{"compound": "Al4Ni3Pt", "space_group": "Im-3m", "method": "MACE-MPA-0 (machine-learned potential)", "cell volume per atom [Å^3/atom]": 13}